Calculated properties

transition state of the gas-phase reaction Mo(MeCp)(CO)(NO) + SiF(OH)(OSiH3)2 → MoH(OSiF(OSiH3)2)(MeCp)(CO)(NO), singlet path; second reactant: a molecular model of a silanol beside a fluoride; surface modeled: silica; ωB97X-D3(BJ); imaginary frequency magnitude 1340 cm^-1; internuclear distance R(C–H) of the additional bond between the two reactant fragments 1.75 Å; order of the additional carbon-hydrogen bond between the two reacting species from Mayer analysis 0.20; Σq_Hirshfeld (atoms of reactant 1) 0.23 e
the transition state in the aqueous oxidation of the Si-H bond of Si(SiH3)3-H (a cluster model of silicon) by H2O2 with HF, 3 further explicit waters, etchant at 1 mol/L, its parts already together, one-step oxidation; at this point: Si-O forms, H-O forms, Si-H breaks, O-O breaks and 4 H transfers; B3LYP-D4/C-PCM; imaginary frequency magnitude 555 cm^-1; silicon–oxygen separation along the forming bond 1.899 Å; bond angle between the attacking and departing groups 62 degrees
MoI4 + HCOOH → Mo(HCOO)I3 + HI TS (protolysis, gas phase), triplet pathway; ωB97X-D3(BJ); imaginary frequency magnitude 212 cm^-1; Σq_Hirshfeld (atoms of reactant 1) 0.13 e; N_α − N_β on the first reactant fragment 1.93
transition state of the gas-phase ligand metathesis of SiCl(CH2CH3)2(CH3) with Zn(C2H5)2 yielding SiCl(CH2CH3)3 and Zn(C2H5)(CH3), singlet pathway; ωB97X-D3(BJ); imaginary frequency magnitude 110 cm^-1; internuclear distance R(Si–Zn) of the additional bond between the two reactant fragments 2.61 Å; order of the additional silicon-zinc bond between the two reacting species from Mayer analysis 0.18; Σq_Hirshfeld (atoms of reactant 1) -0.21 e
TaBr5 + CH3CH2OH → Ta(CH3CH2O)Br4 + HBr TS (protolysis, gas phase), singlet pathway; ωB97X-D3(BJ); imaginary frequency magnitude 701 cm^-1; Σq_Hirshfeld (atoms of reactant 1) -0.06 e
first transition state in the aqueous cleavage of the Zn-O bond of Zn(OH)(H2O)2-OSn(OH)3 (a cluster model of an oxide of In, Ga, Zn or Sn, such as IGZO or ITO) by H3PO4, 3 further explicit waters, etchant at 1 mol/L, a path on which the metal first binds the new group; at this point: Zn-O forms; B3LYP-D4/C-PCM (remark: a structure keeps a stray imaginary mode); imaginary frequency magnitude 71 cm^-1; bond angle between the attacking and departing groups 83 degrees
transition state for the gas-phase abstraction reaction SiH2I2 + CF3 → SiHI2 + CHF3, on the S = 1/2 spin surface; ωB97X-D3(BJ); imaginary frequency magnitude 839 cm^-1; Σq_Hirshfeld (atoms of reactant 1) 0.01 e; N_α − N_β on the first reactant fragment 0.33
third activated complex of the reaction in which H3PO4 splits the gallium–phosphorus bond of GaCl2(H2O)-PH2 (a cluster mimicking GaP) in aqueous solution, 3 further explicit waters, etchant at 1 mol/L, a path on which the metal first binds the new group; at this point: Ga-P breaks; B3LYP-D4/C-PCM; imaginary frequency magnitude 67 cm^-1
the transition state of the gas-phase ligand exchange W(CH3)3Cl3 + Al(CH3)3 → W(CH3)4Cl2 + Al(CH3)2Cl, singlet path; ωB97X-D3(BJ); imaginary frequency magnitude 65 cm^-1; Σq_Hirshfeld (atoms of reactant 1) 0.28 e
TS(Ir(CH2CHCH2)(CO)2 + CH4 → IrH(CH2CHCH2)(CH3)(CO)2, gas-phase oxidative addition), singlet pathway; ωB97X-D3(BJ); imaginary frequency magnitude 921 cm^-1; Σq_Hirshfeld (atoms of reactant 1) -0.01 e
Sn(CH3)2I2 + HI → Sn(CH3)I3 + CH4 TS (protolysis, gas phase), singlet pathway; ωB97X-D3(BJ); imaginary frequency magnitude 1185 cm^-1; Σq_Hirshfeld (atoms of reactant 1) 0.22 e
the transition state of the gas-phase ligand exchange MoOF4 + TiCl4 → MoOClF3 + TiCl3F, singlet path; ωB97X-D3(BJ); imaginary frequency magnitude 94 cm^-1; Σq_Hirshfeld (atoms of reactant 1) 0.09 e
transition state of the gas-phase protolysis CrO2Cl2 + (CH3)2NNH2 → CrO2(CH3N(CH3)NH)Cl + HCl, singlet pathway; ωB97X-D3(BJ); imaginary frequency magnitude 142 cm^-1; Σq_Hirshfeld (atoms of reactant 1) -0.43 e
first-order saddle point along the gas-phase silylation pathway from NbBr5 + SiHCl3 to Nb(SiCl3)Br4 + HBr, singlet pathway; ωB97X-D3(BJ); imaginary frequency magnitude 118 cm^-1; internuclear distance R(Nb–Cl) of the additional bond between the two reactant fragments 3.09 Å; order of the additional niobium-chlorine bond between the two reacting species from Mayer analysis 0.23; Σq_Hirshfeld (atoms of reactant 1) 0.01 e
transition state for the gas-phase abstraction reaction Si(OCH3)4 + NH2 → Si(OCH2)(OCH3)3 + NH3, on the S = 1/2 spin surface; ωB97X-D3(BJ); imaginary frequency magnitude 1804 cm^-1; Σq_Hirshfeld (atoms of reactant 1) 0.09 e; N_α − N_β on the first reactant fragment 0.46
transition state of the gas-phase ligand metathesis of GeH4 with SiCl4 yielding GeH3Cl and SiHCl3, singlet pathway; ωB97X-D3(BJ); imaginary frequency magnitude 264 cm^-1; internuclear distance R(Ge–Si) of the additional bond between the two reactant fragments 3.08 Å; order of the additional germanium-silicon bond between the two reacting species from Mayer analysis 0.13; Σq_Hirshfeld (atoms of reactant 1) 0.14 e
saddle point for the gas-phase Ta(CH3O)5 + H → Ta(CH3O)4(HCHO) + H2 abstraction reaction, on the S = 1/2 spin surface; ωB97X-D3(BJ); imaginary frequency magnitude 1317 cm^-1; Σq_Hirshfeld (atoms of reactant 1) 0.05 e; N_α − N_β on the first reactant fragment 0.55
the transition state of the gas-phase reaction Ru(C2H5)Cp(CO)2 + HOSiH2OSiH2OH → Ru(OSiH2OSiH2OH)Cp(CO)2 + C2H6, singlet path, step 1 of 2; path: proton relay through the neighboring OH; second reactant: a molecular model of a pair of neighbouring silanols; surface modeled: silica; ωB97X-D3(BJ); imaginary frequency magnitude 972 cm^-1; internuclear distance R(Ru–H) of the additional bond between the two reactant fragments 1.96 Å; order of the additional ruthenium-hydrogen bond between the two reacting species from Mayer analysis 0.17; Σq_Hirshfeld (atoms of reactant 1) 0.53 e
first transition state in the aqueous cleavage of the Y-O bond of Y(OH)2(H2O)-OSi(OH)3 (a cluster model of a silicate of Y) by F⁻, 3 further explicit waters, etchant at 1 mol/L, a path on which the metal first binds the new group; at this point: Y-F forms; B3LYP-D4/C-PCM; imaginary frequency magnitude 93 cm^-1
the transition state of the gas-phase protolysis SiF3OCH3 + CH3OH → SiF2(OCH3)2 + HF, singlet path; ωB97X-D3(BJ); imaginary frequency magnitude 673 cm^-1; Σq_Hirshfeld (atoms of reactant 1) -0.21 e
the transition state of the gas-phase ligand exchange Al(CH3)2Cl + Si(CH3)3(N(CH3)2) → Al(N(CH3)2)(CH3)2 + SiCl(CH3)3, singlet path; ωB97X-D3(BJ); imaginary frequency magnitude 126 cm^-1; Σq_Hirshfeld (atoms of reactant 1) -0.02 e
the transition state of the gas-phase ligand exchange Ir(EtCp)(CO)2 + AlH3 → IrH(CO)2 + AlH2(EtCp), singlet path, step 1 of 2; ωB97X-D3(BJ); imaginary frequency magnitude 318 cm^-1; internuclear distance R(Ir–Al) of the additional bond between the two reactant fragments 2.92 Å; order of the additional iridium-aluminum bond between the two reacting species from Mayer analysis 0.18; Σq_Hirshfeld (atoms of reactant 1) 0.24 e
second transition state in the aqueous cleavage of the In-O bond of In(OH)2(H2O)-OIn(OH)2(H2O) (a cluster model of In2O3) by oxalic acid, 3 further explicit waters, etchant at 1 mol/L, a path on which the metal first binds the new group; at this point: In-O forms; B3LYP-D4/C-PCM; imaginary frequency magnitude 87 cm^-1; indium–oxygen separation along the forming bond 2.840 Å
the transition state of the gas-phase protolysis HfI4 + CH3SH → Hf(CH3S)I3 + HI, singlet path; ωB97X-D3(BJ); imaginary frequency magnitude 433 cm^-1; internuclear distance R(Hf–C) of the additional bond between the two reactant fragments 2.80 Å; order of the additional hafnium-carbon bond between the two reacting species from Mayer analysis 0.18; Σq_Hirshfeld (atoms of reactant 1) -0.03 e